Calculated properties

RPBE gives Ru diffusion along the Σ9 (114)[1-10] symmetric tilt grain boundary in bcc Mo (remark: the same calculation in r2SCAN missed its lab check) a ΔE_seg (reference: most stable solute site in bulk Mo, negative = segregation favored) of -1.06 eV.